DFT results

GGA-PBEsol predicts that RbAg3BrICl2 (space group P4/mmm) (remark: doubtful) has a harmonic mean of the directional hole effective masses of 0.436 m_0.
GGA-PBEsol predicts that monoclinic indium gallium aluminum nitride InGaAl2N4 (space group Pm) ((010) in-plane biaxial strain of +2.25%, no out-of-plane cell relaxation) has a harmonic mean of the directional hole effective masses of 0.468 m_0, an E_strained − E_unstrained of 15.27 meV/atom and a mean in-plane stress σ∥ (positive = tensile) of 8.928 GPa.
r²SCAN gives HfTiF8 (space group P2) (remark: doubtful) a harmonic mean of the directional hole effective masses of 6.155 m_0.
GGA-PBE gives monoclinic TiSi3O8 (space group C2/m) (lattice parameters set to GeSi3O8 values) a harmonic mean of the directional hole effective masses of 1.492 m_0.